{"compound": "B5N3As2", "space_group": "Cm", "system": "Al replacing B (site 3 of 5), Al doping level: 20%", "method": "r2SCAN meta-GGA", "calculated energy separation between the highest filled and lowest empty states [eV]": 0.000}